DFT results

The reaction Ti(NMe2)4 → C8H23N4Ti* + H* (by C-H scission; Ti(NMe2)4 = tetrakis(dimethylamido)titanium) on clean (0001) facet of Co (in-plane cell area 0.84 nm²) was studied in RPBE//r2SCAN+rVV10 (remark: r2SCAN+rVV10 missed its lab check on barriers; crowded by its periodic images), where its activation barrier from the adsorbed state equals 0.66 eV and its energy of the transition state with respect to the separated reactants equals 2.10 eV. O out-diffusion at the Ni/Si-terminated NiSi(111) surface (axes b < a < c, 1.3 O atoms/nm², from its most stable site up to 2.15 Å deep to that on the surface) was studied in RPBE + harmonic transition-state theory on rescaled rev-vdW-DF2 geometries and vibrations (remark: not checked against measurements; a host atom moved far off its site; metastable, as a structure with a displaced host atom lies over 1 eV lower; rough, as the saddle is mainly a motion of other atoms; the saddle leads to a state with a displaced host atom), where its lg(k/s⁻¹) at 200 °C equals 12.4, its lg(k/s⁻¹) at 300 °C equals 12.5 and its lg(k/s⁻¹) at 400 °C equals 12.6. An In atom (bonded to 5 O; 3.26 Å from the defect) at an O vacancy holding two H (charge 0; as two H on metals; the missing O was bonded to 3 In and 1 Ga; nearest metals Ga at 1.8 Å, In at 2.3 Å, In at 2.7 Å, In at 2.7 Å and In at 3.4 Å) in amorphous In-Ga-Zn-O (In:Ga:Zn = 3:1:1) was studied in r²SCAN (remark: not checked against measurements; a learned potential made the glass; with the core hole its sign may differ), where its initial-state In 1s binding energy relative to the average for indium in the defect-free film equals -0.22 eV and its initial-state chemical shift of the In 1s XPS binding energy from the same atom's defect-free value equals -0.22 eV. Trimethoxy(propyl)silane adsorbed on amorphous Si3N4 with 4.3 NH2 and 4.3 NH per nm² (1.16 nm² cell) was studied in ωB97M-V//r2SCAN+rVV10 (remark: not checked against measurements; one patch of a glass that a learned potential made; the slab has a lower form), where its adsorption energy for molecular (undissociated) adsorption, negative if favourable equals -1.02 eV. Within r2SCAN+rVV10, the reaction SiH3CH3(g) → SiH2CH3* + H* (dissociative adsorption) at two neighbouring atoms of a step's edge (bare Si and bare Si) on otherwise H-passivated 4H-SiC(0001̄) surface with bilayer-high steps (in-plane supercell area 2.62 nm²) (remark: not checked against measurements; a structure isn't fully relaxed; its electronic state is in doubt) is found to have a ΔE_ads before reaction (negative if bound) of -0.26 eV and a ΔE_rxn from the separated reactants to the product of -2.91 eV. Substitutional W in Rh in #225 was studied in r²SCAN (remark: not checked against measurements), where its heat of solution of W from bulk tungsten equals -1.12 eV. Within harmonic transition-state theory on optB88-vdW//rev-vdW-DF2, the cleavage of the acetylacetonate ligand from adsorbed AlH₂(acac) on Al/Rh-terminated RhAl(110) (both fragments remaining adsorbed) (acac: acetylacetonate) (remark: the same calculation in rev-vdW-DF2 missed its lab check on barriers; the barrier may be too low, as DFT didn't follow the whole path) is found to have a log10 of the rate constant of the forward reaction in s⁻¹ at 200 °C of -23.7, a log10 of the rate constant of the forward reaction in s⁻¹ at 300 °C of -17.2, a log10 of the rate constant of the forward reaction in s⁻¹ at 400 °C of -12.6, a log10 k_b (s⁻¹ per site, unit coverages) at 300 °C of -3.2 and a log10 of the reactive sticking probability at 300 °C of -8.5. The reaction SiCl2(g) + H* → SiHCl2* (insertion in a surface bond) at a surface Si atom on H-terminated Si(110) (in-plane supercell area 1.25 nm²) was studied in transition-state theory on HSE06-D3(BJ)//r2SCAN+rVV10 (remark: not checked against measurements), where its log₁₀ of the rate of crossing the barrier from the gas, per free site, in s⁻¹, at p = 1 Torr and T = 400 °C equals 1.2, its log₁₀ of the rate of crossing the barrier from the gas, per free site, in s⁻¹, at p = 1 Torr and T = 600 °C equals 1.3, its log₁₀ of the rate of crossing the barrier from the gas, per free site, in s⁻¹, at p = 1 Torr and T = 800 °C equals 1.4, its log₁₀ of the rate of crossing the barrier from the gas, per free site, in s⁻¹, at p = 1 Torr and T = 1000 °C equals 1.5, its lg(k/s⁻¹), adsorbed state → TS, at 400 °C equals 7.8 and its lg(k/s⁻¹), adsorbed state → TS, at 600 °C equals 8.8. Within ωB97M-V/SMD//B3LYP-D4, the cleavage of the Si–O bond in the borosilicate glass model cluster SiF₃–OB(OH)₂ by aqueous HF in the presence of H₃O⁺ (3 extra explicit H2O, [preassociated etchant] = 1 M, associative mechanism) (remark: this method missed its lab check) is found to have a ΔG‡ at 25 °C (maximum rise in G from the reactants or any prior minimum) of 45.2 kJ mol⁻¹ and a lg(k/s⁻¹) per bond from Eyring theory at 25 °C and c(preassociated etchant) = 1 mol/L of 4.9. The reaction SiCl3* + H* → SiCl2* + HCl(g) (elimination from an adsorbed fragment; the group's Cl leaves with the other site's H, and its Si atom bonds to that site) at the two atoms of one dimer (Ge-SiCl3 and Ge-H) on 2×1-reconstructed Si(001), otherwise H-terminated (in-plane supercell area 2.36 nm²) was studied in rev-vdW-DF2//r2SCAN+rVV10 (remark: not checked against measurements), where its reaction energy with products at infinite separation equals 1.98 eV, its ΔE_r to the adsorbed product state, prior to desorption equals 1.75 eV and its desorption energy E_des (gaseous product) equals 0.23 eV. Within transition-state theory on optB88-vdW//r2SCAN+rVV10 (no better than guessing on published processes), the initial uptake of tricarbonyl(trimethylenemethane)ruthenium after the inhibitor 3-hexyne (100 Pa; a full layer wherever it stays) on amorphous MoO₃ surface (4.1 OH nm⁻²) representing the native oxide on Mo relative to the amorphous SiO₂ surface (4.1 OH nm⁻²) (precursor pressure at the surface 10 Pa) (remark: r2SCAN+rVV10 missed its lab check on sticking probabilities; first steps on ideal surfaces, not a film's selectivity; one patch of a glass that a learned potential made; the limits are for a further step that takes 1 s or no time; the reference surface relaxed to a lower form; the slab has a lower form; this approach missed its lab check on selectivity; uptake on oxidised Mo is rough) is found to have a lower bound of log10 of the oxidized-Mo-to-SiO₂ uptake-rate ratio at 250 °C of -11.3, a lower bound of log10 of the oxidized-Mo-to-SiO₂ uptake-rate ratio at 350 °C of -9.3, an upper limit of the base-10 logarithm of the uptake rate on oxidised molybdenum relative to SiO₂ at 250 °C of -9.1 and an upper limit of the base-10 logarithm of the uptake rate on oxidised molybdenum relative to SiO₂ at 350 °C of -5.3. A Ti atom (bonded to 5 N at 1.96 to 2.13 Å and 1 O at 2.24 Å; bonded to the added O; 2.0 Å into the electrode from the electrode's outer plane) at O on N's site (4.3 Å into the electrode from the electrode's outer plane) in a stack of amorphous HfO2 between TiN(001) electrodes with 5.2 more O per nm² was studied in PBEsol ΔSCF on r2SCAN geometries (remark: atoms' shifts narrowly missed their lab check; one small model of the interface; the stack has a lower, rebuilt form), where its Ti 2p3/2 CEBE (zero at E_F, scale calibrated to one measured line) equals 455.83 eV, its ΔE_B(Ti 2p) relative to the electrode-interior average without the defect equals 0.33 eV, its initial-state term of the Ti 2p XPS chemical shift, measured from the mean peak position within the electrode of the model without the defect equals 0.32 eV and its final-state contribution to the Ti 2p core-level shift relative to the mean line inside the electrode without the defect equals 0.01 eV. the bond scission step c-[CH(SiI)CHCHCHCH]* → c-[CH(Si)CHCHCHCH]* + I* on the Sc/Si termination of ScSi(010) (lattice constants c < a < b) was studied in optB88-vdW//rev-vdW-DF2 (remark: not checked against measurements; the program warned about an electronic state), where its ΔE_rxn (species adsorbed separately) equals -1.75 eV. Within PBE0-D3(BJ), the gas-phase reaction SiMe3(NMe2) + H2O → SiMe2(NMe2)(OH) + CH4 is found to have a ΔH_rxn at 298 K of -105.7 kJ mol⁻¹ and a reaction entropy change at 298 K, 1 bar of -9 J/(mol K). AlHCl₂* → AlHCl* + Cl* on W(110) was studied in rev-vdW-DF2, where its Al-Cl separation at the saddle point for the dissociating bond equals 2.65 Å, its modulus of the imaginary harmonic frequency of the transition structure on a rigid slab equals 66 cm-1, its net Bader charge of the adsorbate at the transition state equals -0.46 e and its ZPVE correction to the forward barrier height equals -0.01 eV. the gas-phase reaction AlBr3(PH3) → AlBr3 + PH3 was studied in a collision-limit estimate on ωB97M(2)//PBE0-D3(BJ) (remark: not checked against measurements), where its upper limit of log10 k∞ (k∞ in s⁻¹) at 200 °C equals 9.2, its upper limit of log10 k∞ (k∞ in s⁻¹) at 300 °C equals 10.6 and its upper limit of log10 k∞ (k∞ in s⁻¹) at 400 °C equals 11.6.